Simulation summary

amorphous In2O3 (a-In2O3), O atom (bonded to 4 In; 3.14 Å from the defect) at interstitial H (charge -1; as a hydroxyl; nearest metals In at 2.2 Å, In at 2.4 Å, In at 2.5 Å, In at 3.0 Å and In at 3.4 Å); r2SCAN meta-GGA (remark: not checked against measurements; a learned potential made the glass; it may ionize in a larger cell; metals trap two of the electrons, and in HSE06 such forms are almost never as stable as charge +1; without the cell's charged background, about 0.2 eV higher per unit of positive charge; with the core hole its sign may differ); initial-state O 1s binding-energy shift (relative to its element's mean in the defect-free film) 0.73 eV; initial-state O 1s binding-energy shift (relative to the same atom without the defect) 0.15 eV
a-In-Zn-O (cation ratio In:Zn = 2:1), O atom (neighbours In at 2.09 Å (which has 4 O), In at 2.18 Å (5 O), In at 2.21 Å (6 O), In at 2.26 Å (5 O); 2.44 Å from the defect) at an O vacancy holding one H (charge +1; as H on metal; the missing O was bonded to 4 In; nearest metals In at 2.1 Å, In at 2.2 Å, In at 2.6 Å, In at 3.0 Å and In at 3.5 Å); r2SCAN meta-GGA (remark: not checked against measurements; a learned potential made the glass; without the cell's charged background, about 0.2 eV higher per unit of positive charge; with the core hole its sign may differ); initial-state O 1s binding-energy shift (relative to its element's mean in the defect-free film) 0.68 eV; initial-state O 1s binding-energy shift (relative to the same atom without the defect) 0.43 eV
amorphous In-Ga oxide (In:Ga = 1:5), O atom (bonded to 3 Ga; 3.69 Å from the defect) at interstitial H (charge -1; as a hydroxyl; nearest metals Ga at 2.6 Å, Ga at 2.6 Å, In at 2.8 Å, Ga at 3.1 Å and Ga at 3.1 Å); r2SCAN meta-GGA (remark: not checked against measurements; a learned potential made the glass; metals trap two of the electrons, and in HSE06 such forms are almost never as stable as charge +1; without the cell's charged background, about 0.2 eV higher per unit of positive charge; with the core hole its sign may differ); initial-state O 1s binding-energy shift (relative to its element's mean in the defect-free film) 0.46 eV; initial-state O 1s binding-energy shift (relative to the same atom without the defect) 0.12 eV
a-In-Ga-O (cation ratio In:Ga = 3:1), O atom (bonded to 3 In and 1 Ga; 3.87 Å from the defect) at interstitial H (charge -1; as a hydroxyl; nearest metals In at 2.5 Å, In at 2.7 Å, In at 2.7 Å, In at 2.7 Å and In at 2.8 Å); r2SCAN meta-GGA (remark: not checked against measurements; a learned potential made the glass; it may ionize in a larger cell; metals trap two of the electrons, and in HSE06 such forms are almost never as stable as charge +1; without the cell's charged background, about 0.2 eV higher per unit of positive charge; with the core hole its sign may differ); initial-state O 1s binding-energy shift (relative to its element's mean in the defect-free film) -0.48 eV; initial-state O 1s binding-energy shift (relative to the same atom without the defect) -0.05 eV